First-principles data

Co3 Ni3 Ru1 [R3m, No. 160], +2.25% biaxial strain in the (0001) plane / PBEsol / density of states N(E) averaged over approximately EF ± 0.2 eV: 1.412 states/eV per atom / spin polarization near EF: -53.88 % / largest single-site spin moment (m_max): 1.743 μ_B / ΔE vs. the undeformed cell: 17.39 meV per atom / mean in-plane normal stress in the tension-positive convention: 10.58 GPa
RuCo6 [C2/m] / BEEF-vdW / density of states N(E) averaged over approximately EF ± 0.2 eV: 1.466 states/eV per atom / spin polarization near EF: -29.86 % / largest single-site spin moment (m_max): 1.626 μ_B
S2 Sb1 Sn1 Y4 [P2/m, No. 10], -1.6% biaxial strain in the (010) plane / r²SCAN+SOC / density of states N(E) averaged over approximately EF ± 0.2 eV: 0.280 states/eV per atom
Mo1 Os3 [Pmmn, No. 59], -0.75% biaxial strain in the (100) plane / HSE12s / density of states N(E) averaged over approximately EF ± 0.2 eV: 0.646 states/eV per atom / ΔE vs. the undeformed cell: 3.975 meV per atom / mean in-plane normal stress in the tension-positive convention: -6.195 GPa
Bi1 Sb3 Ti2 [Fmm2, No. 42], -0.5% biaxial strain in the (001) plane / r²SCAN+rVV10 / density of states N(E) averaged over approximately EF ± 0.2 eV: 0.315 states/eV per atom
Au5 In2 Sb2 [P-3m1, No. 164] / PBEsol (remark: doubtful) / density of states N(E) averaged over approximately EF ± 0.2 eV: 0.391 states/eV per atom
zirconium monosilicide [Cmmm, No. 65] / PBEsol / density of states N(E) averaged over approximately EF ± 0.2 eV: 0.469 states/eV per atom / mean Fermi velocity ⟨vF⟩: 4.791 10⁵ m/s
Bi1 In3 Pd2 [Fmm2, No. 42] / WC / density of states N(E) averaged over approximately EF ± 0.2 eV: 0.379 states/eV per atom
TaW6Co [P4/mmm], on the lattice of TaW6Mo / PBEsol / density of states N(E) averaged over approximately EF ± 0.2 eV: 0.715 states/eV per atom / spin polarization near EF: -16.65 % / largest single-site spin moment (m_max): 1.333 μ_B
Pt1 Re3 [Pm-3m, No. 221], on the lattice of Mn3Pt / LDA / density of states N(E) averaged over approximately EF ± 0.2 eV: 0.702 states/eV per atom / mean Fermi velocity ⟨vF⟩: 6.265 10⁵ m/s
IrCo3CuAl3 [P4mm] / r²SCAN+rVV10 / density of states N(E) averaged over approximately EF ± 0.2 eV: 0.537 states/eV per atom / spin polarization near EF: -44.62 % / largest single-site spin moment (m_max): 1.935 μ_B
germanium(II) selenide [P63/mmc, No. 194], at 2 GPa / rMS-RPBEl / density of states N(E) averaged over approximately EF ± 0.2 eV: 0.154 states/eV per atom / mean Fermi velocity ⟨vF⟩: 6.790 10⁵ m/s